WMo₂ in C2/m, No. 12, Pb_Mo (next to 4 Mo and 4 W), 1/24 substitution
functional: r2SCAN
remark: doubtful: it includes the strain energy of another functional's geometry
substitution energy: 2.77 eV

SnSi4C5 in R3m, As substituting for C (site 3 of 5), 1 in 20
functional: PBE
remark: doubtful
substitution energy: 2.40 eV

Co₃NiSi₈ in Cmmm, No. 65, Au_Co (site 2 of 2), 1/6 substitution
functional: PBEsol
substitution energy: 2.36 eV

ScInSiGeO₇ in P1, No. 1, P_O (site 2 of 7), 1/21 substitution
functional: LDA
remark: doubtful: it includes the strain energy of another functional's geometry
substitution energy: 5.92 eV

MgSnN₂ in P6̄m2, No. 187, S_N (next to 3 Mg and 2 Sn), 1/16 substitution
functional: revPBE
remark: doubtful: it includes the strain energy of another functional's geometry
substitution energy: -0.74 eV

RuIrO₄ in Cmmm, No. 65, Sb_Ir, 1/4 substitution
functional: LDA
remark: doubtful: it includes the strain energy of another functional's geometry
substitution energy: -0.03 eV

HfNbSnS₆ in P3m1, No. 156, Ti_Hf, 1/4 substitution
functional: LDA
remark: doubtful: it includes the strain energy of another functional's geometry
substitution energy: 0.73 eV

Mg3Zn2CdO6 in P31m, Cu substituting for Zn, 1 in 6
functional: PET-OMat-S (machine-learned potential)
substitution energy: 2.56 eV

Nb4S3Se5 in P3m1, As substituting for Se (site 5 of 5), 1 in 15
functional: LDA
remark: doubtful: it includes the strain energy of another functional's geometry
substitution energy: 1.43 eV

sulvanite-type Cu₃TaS₄ in P4̄3m, No. 215, Ni_Cu, 1/12 substitution
functional: PET-OMat-S (machine-learned potential)
substitution energy: 0.35 eV

diamond cubic Si in Fd-3m, In substituting for Si, 1 in 32
functional: MACE-MPA-0 (machine-learned potential)
substitution energy: 1.14 eV

MoN₂ in P6₃/mmc, No. 194, substitutional vanadium impurity at the Mo site, 1/8 substitution
functional: MACE-MPA-0 (machine-learned potential)
substitution energy: -0.87 eV